Calculated properties

hybrid DFT (HSE06) predicts that Eu₃BiO₇ in P1̄ has a theoretical electronic band gap of 2.53 eV.
hybrid DFT (HSE06) predicts that SrAm₂(PO₄)₂ in R3̄m has a theoretical electronic band gap of 2.53 eV.